solid Zn(C10H18NO)2 (C10H18NO has SMILES CCC(CC)N=C(C)C=C(C)[O-]), 4 formula units per primitive cell of the P21/c molecular crystal; r²SCAN-D4//rev-vdW-DF2 (remark: the same calculation in rev-vdW-DF2 missed its lab check on differences between like compounds); E<sub>sub</sub> (no ZPE or thermal corrections): 124.8 kJ mol⁻¹; sublimation enthalpy at 298 K, estimated as the static lattice energy magnitude minus 2RT: 119.8 kJ mol⁻¹; DFT-D4 dispersion term in the electronic sublimation energy: 85.8 kJ mol⁻¹
a single C adatom on W(100); RPBE (remark: the same calculation in r2SCAN+rVV10 missed its lab check on barriers); surface migration energy by the hopping mechanism, easiest direction: 1.690 eV; E<sub>a</sub> for hopping along the second-fastest diffusion direction: 1.701 eV
amorphous In-Ga-Zn oxide (In:Ga:Zn = 1:3:2), Zn atom (bonded to 4 O; 3.71 Å from the defect) at an O vacancy holding two H (charge 0; as two H on metals; the missing O was bonded to 1 In, 1 Ga and 2 Zn; nearest metals Zn at 1.7 Å, Ga at 1.9 Å, Zn at 2.3 Å, In at 2.4 Å and Zn at 3.5 Å); r2SCAN (remark: not checked against measurements; a learned potential made the glass; with the core hole its sign may differ); Zn 1s binding energy shift in the initial-state approximation, relative to the Zn mean in the pristine film: -0.11 eV; initial-state ΔBE(Zn 1s) vs. the same atom without the defect: 0.12 eV
bcc Ta(110) / Si-terminated fluorite CoSi2(111) junction, bottom-up sequence, lattice matching 8:5 (surface cells), largest strain 0.8%, in-plane rotation of close-packed rows 25° per successive crystal; PBEsol (remark: the same calculation in r2SCAN missed its lab check; an idealized interface); work of adhesion between lower Ta and upper CoSi<sub>2</sub>: 3.91 J/m^2
InGaZnO<sub>4</sub> in a low-density amorphous state at 5.24 g/cm³, Ga atom (bonded to 4 O; 3.89 Å from the defect) at an O vacancy holding one H (charge +1; as H on metal; the missing O was bonded to 1 Ga and 2 Zn; nearest metals Ga at 1.6 Å, Zn at 2.0 Å, Zn at 2.1 Å, Zn at 3.4 Å and Ga at 3.6 Å); r2SCAN (remark: not checked against measurements; a learned potential made the glass; without the cell's charged background, about 0.2 eV higher per unit of positive charge; with the core hole its sign may differ); Ga 1s binding energy shift in the initial-state approximation, relative to the Ga mean in the pristine film: -0.09 eV; initial-state ΔBE(Ga 1s) vs. the same atom without the defect: 0.03 eV
amorphous Si<sub>3</sub>N<sub>4</sub> with surface densities of 4.3 NH<sub>2</sub> and 4.3 NH per nm², reaction N-H* + Mo(NtBu)2(NMe2)2 → N-Mo(NtBu)2(NMe2)* + HNMe2 (Mo(NtBu)2(NMe2)2 = bis(tert-butylimido)bis(dimethylamido)molybdenum) at a full inhibitor layer of acetic acid (bound by AcOH + NH2* → C2H3O2* + NH3; 4.3 per nm²), 1.16 nm² periodic slab model; rev-vdW-DF2//r²SCAN+rVV10 (remark: not checked against measurements; an unconfirmed saddle; crowded by its periodic images; its edge-sharing tetrahedra may be unusually reactive; one patch of a glass that a learned potential made; the slab has a lower form); barrier height measured from the adsorbed state: 2.35 eV
reaction Ru(tmm)(CO)3* → Ru(CO)3* + tmm* on Ru(0001) precovered with 10.1 O per nm², 1.59 nm² cell, tmm: trimethylenemethane; rev-vdW-DF2 (remark: this method missed its lab check on clean surfaces' barriers; the barrier may be far too high, as the path may not begin at the reactant's lowest pose; DFT didn't follow the whole path); activation barrier relative to the adsorbed reactant: 1.76 eV; apparent activation energy relative to the gas-phase reactant: 0.31 eV
a-TiO<sub>2</sub> (4.1 OH/nm²), pyridine adsorbed, 1.46 nm² periodic slab model; transition-state theory on rev-vdW-DF2//r²SCAN+rVV10 (remark: not checked against measurements; one patch of a glass that a learned potential made); Arrhenius desorption activation energy of the intact molecule at 250 °C: 1.09 eV; log10 of the rate constant for non-dissociative desorption in s⁻¹ at 150 °C: 4.1; log10 of the rate constant for non-dissociative desorption in s⁻¹ at 250 °C: 6.6; log10 of the rate constant for non-dissociative desorption in s⁻¹ at 350 °C: 8.3; log10 of the rate constant for non-dissociative desorption in s⁻¹ at 450 °C: 9.5
Ca-Ta co-doped wurtzite GaN with 25% Ca and 12.5% Ta on the cation sites, unstressed single-domain crystal, disorder represented by a single Ga<sub>30</sub>Ca<sub>12</sub>Ta<sub>6</sub>N<sub>48</sub> quasirandom cell; LDA (remark: the same calculation in r2SCAN+rVV10 missed its lab check); d<sub>31</sub>: -5.0 pm/V; d<sub>15</sub>: -10.3 pm/V
gaseous TaF4(SMe), name: tetrafluoro(methanethiolato)tantalum; ωB97M-V without VV10//ωB97X-D3(BJ); permanent electric dipole moment: 2.30 D
α-cristobalite SiO<sub>2</sub>(101) at a surface fluorine density of 4.9 nm⁻², ligand transfer F* + SOCl2 → Cl* + SOFCl, which hands Cl to a top Si atom (originally bonded to 3 O and 1 F), in-plane supercell area: 1.63 nm2; ωB97M-V//r²SCAN+rVV10 with a CCSD(T) cluster correction (remark: not checked against measurements); adsorption energy before reaction (negative if bound): -0.34 eV; energy change of reaction, separated reactants to products after desorption: 0.50 eV; reaction energy with products still adsorbed, relative to the separated reactants: 0.31 eV; energy of the desorbed gaseous product relative to its adsorbed state: 0.19 eV
single-layer MoS<sub>2</sub> after substitution of 1.4 S/nm² by F, in-plane supercell area: 1.40 nm2; r²SCAN+rVV10; no. of broken back bonds (whole cell): 0.0
dissociation of adsorbed HN(CH<sub>3</sub>)<sub>2</sub> into adsorbed CH<sub>3</sub>NHCH<sub>2</sub> and H on Ir(111); r²SCAN+rVV10//rev-vdW-DF2 (remark: the same calculation in rev-vdW-DF2 missed its lab check); activation barrier relative to the adsorbed reactant: 0.73 eV; apparent activation energy relative to the gas-phase reactant: -1.08 eV
c-BN, complex of a C dopant on a N site and the B vacancy, most stable geometry for each charge state; r2SCAN (remark: not checked against measurements); minimum principal component of the elastic dipole tensor, charge state -2, Fermi level at the valence band maximum (positive for expansion): -5.4 eV; intermediate principal value of the force dipole tensor (elastic dipole, positive for dilation of the crystal) in the -2 charge state, E<sub>F</sub> at the valence band top: 14.7 eV; largest principal value of the elastic dipole tensor in charge state -2 with the Fermi level at the VBM (positive for lattice expansion): 14.7 eV
gaseous Si(NMe2)2, name: bis(dimethylamido)silicon; ωB97M-V//ωB97X-D3(BJ); weight of N-centered 2p orbitals in the vertical-ionization hole orbital: 46 %; weight of Si-centered 3s orbitals in the vertical-ionization hole orbital: 18 %; weight of Si-centered 3p orbitals in the vertical-ionization hole orbital: 17 %; weight of H-centered 1s orbitals in the vertical-ionization hole orbital: 10 %; weight of C-centered 2p orbitals in the vertical-ionization hole orbital: 4 %; root-mean-square orbital radius r<sub>rms</sub> of the electron removed by vertical ionization: 2.0 Å
Ba<sub>3</sub>Ti<sub>2</sub>O<sub>7</sub> (Ruddlesden-Popper), (001) film at +2% biaxial strain, space group Fmm2, the ideal Ruddlesden-Popper cell's axes a ≤ b, single domain at 0 K and fixed strain; r²SCAN+rVV10 with PBEsol's Born charges and ε∞ (remark: this method missed its lab check); relative permittivity normal to the film between −1 and +1 MV/cm: 23.2; out-of-plane induced polarization at 1 MV/cm: 1.97 μC/cm2; electrostatic energy density stored at 1 MV/cm along the film normal: 0.98 J/cm³
intermediate in the aqueous cleavage of the Si-O bond of Si(OSiH3)3-OH (a cluster model of SiO2) by H2O2 (keeping its O-O bond), 3 further explicit waters, etchant at 1 mol/L, associative path; at this point: adduct; B3LYP-D4/C-PCM; Si–O_LG distance (LG: leaving group): 1.883 Å
TiAs2 [Pnnm], r2SCAN structure, axes c < a < b; HSE06 + Boltzmann transport with a constant mean free path (remark: the same calculation in r2SCAN missed its lab check; so anisotropic that a polycrystal's value can lie far from the mean); low-field ordinary Hall constant at 295 K for a field applied along the a direction (positive if hole-like): 2.13 ×10⁻¹⁰ m³/C; ordinary low-field Hall coefficient R<sub>H</sub> for B ∥ b at 295 K (negative for electrons): -2.18 ×10⁻¹⁰ m³/C; R<sub>H</sub> (ordinary, B → 0, B ∥ c, T = 295 K, negative if electron-like): -49.6 ×10⁻¹⁰ m³/C; direction-averaged ordinary low-field Hall coefficient R<sub>H</sub> at 295 K (negative for electrons): -16.6 ×10⁻¹⁰ m³/C
H interstitial near the SiO<sub>2</sub>/4H-SiC(1-100) interface, 2.9 Å into the 4H-SiC from interface 1, bonded to 1 C + 1 Si at charge +1, bonded to 3 Si at charge -1; TASK (remark: one site in one model; its depth differs with its charge; the same calculation in HSE06 missed its lab check); thermodynamic transition level ε(+1/-1) relative to the 4H-SiC valence band maximum: 1.63 eV
gas-phase dissociation SiMe(vinyl) → Si(vinyl) + CH3; PBE0-D3(BJ)//ωB97X-D3(BJ) (remark: not checked against measurements); BDE at 0 K: 3.04 eV
otherwise H-covered Si(110), band of the bend of GeH bonded to Ge and two Si (2 modes per cell) at the reacting site before the step GeH3* → GeH* + H2(g) (at two bonded surface atoms (Ge-GeH3 and Ge-H)), 1.3 nm² cell; rev-vdW-DF2 (remark: not checked against measurements); out-of-plane IR intensity per cell: 1.5 km/mol
tetragonal TlCu<sub>4</sub>Se<sub>3</sub> [P4/mmm, no. 123], geometry optimized at the r²SCAN level; r2SCAN; Fermi velocity averaged over the Fermi surface: 3.66 ×10⁵ m/s
hydroxylated α-Al<sub>2</sub>O<sub>3</sub>(0001) termination with 15.3 μ-OH/nm², surface O atom (bonded to 2 H and 2 Al; donating an H bond to Cl, donating 2 H bonds to O; level with the adsorbate-free surface's top heavy atom) beside reacted HCl (split into Cl (with no bond to the surface) and H (on O)), coverage = 0.73/nm2; r²SCAN on r²SCAN+rVV10 geometries (remark: other products may be lower); atoms-in-molecules (AIM) charge on O in the ground state: -1.48 e; Bader charge on core-ionised O, counting the hole's positive charge: -0.94 e
elementary step Al(N(CH<sub>3</sub>)<sub>2</sub>)3Br* → Al(N(CH<sub>3</sub>)<sub>2</sub>)2Br* + N(CH<sub>3</sub>)<sub>2</sub>* over the Al-terminated (110) surface of Al<sub>3</sub>Ta; RPBE//rev-vdW-DF2 (remark: the barrier may be too low, as DFT didn't follow the whole path); activation barrier relative to the adsorbed reactant: 0.28 eV
W_Te in free-standing monolayer 2H-WTe<sub>2</sub>; HSE06 (remark: such sites, shapes and spins missed their lab check); overall spin moment when the charge is +1: 1 μ_B; overall spin moment when the charge is 0: 0.0 μ_B; overall spin moment when the charge is -1: 1 μ_B
halite-type Al<sub>0.83</sub>Sc<sub>0.17</sub>N with gadolinium replacing 2.08% of the host cations, zero pressure, one Al<sub>39</sub>Sc<sub>8</sub>GdN<sub>48</sub> SQS; PBEsol (remark: not checked against measurements); lattice parameter a: 4.159 Å
hexagonal SiC [P6<sub>3</sub>mc, no. 186], 4H polytype, pure shear stress on the (11-20) plane in the [0001] direction; r2SCAN; strain energy at 21% shear strain: 235.2 meV/atom; strain energy at 24.5% shear strain: 314.6 meV/atom; strain energy at 28% shear strain: 402.5 meV/atom; strain energy at 31.5% shear strain: 497.7 meV/atom
pristine molybdenum (110) substrate, surface Mo atom (bonded to 10 Mo, and to Si of the adsorbate; 0.1 Å above the adsorbate-free surface's top heavy atom) beside the adsorbed product of the step SiH3* → SiH2* + H* (earlier: SiH4 dissociates at its bond to H), coverage = 0.89/nm2; r²SCAN+rVV10 (remark: the product may have lower forms); d<sub>min</sub>(Mo–Mo): 2.66 Å; longest Mo–Mo bond length: 3.18 Å; bond length between surface Mo and adsorbate Si: 3.04 Å
amorphous AlOF, reaction Al* + 3 F* + CO(g) → Al vacancy + AlF3(CO)(g) at a top Al atom (originally bonded to 4 F and 2 O), in a rebuilt form of the surface, 1.39 nm² cell; RPBE//r²SCAN+rVV10 (remark: not checked against measurements; one site of one small amorphous model); energy of the overall reaction per atom removed: 2.53 eV
cubic Cu [Fm-3m, no. 225], isolated 1.45 nm thick (111) slab, 7-monolayer film, J ∥ [1-21], 300 K; r2SCAN (remark: not checked against measurements); ballistic-limit G/W: 21.1 G₀/nm; Sharvin conductance per unit cross section G<sub>Sh</sub>/A: 1.13 ×10¹⁵ S/m²; ballistic conductance per unit area relative to bulk: 1.00; fraction of bulk conductivity at the same constant scattering time: 0.967
the gas-phase dissociative electron attachment e⁻ + TeH(OSiMe3) → TeH + OSiMe3⁻; PBE0-D3(BJ)//ωB97X-D3(BJ) (remark: not checked against measurements); thermodynamic energy threshold E<sub>thr</sub> at 0 K: -0.21 eV
amorphous In-Ga-Zn-O (In:Ga:Zn = 4:2:3), O atom (bonded to 3 In at 2.07 to 2.15 Å), quenched structure 4, no defects; HSE06 on r²SCAN geometries (remark: such values missed their lab check; a learned potential made the glass); ¹⁷O quadrupolar coupling constant C_Q: 3.91 MHz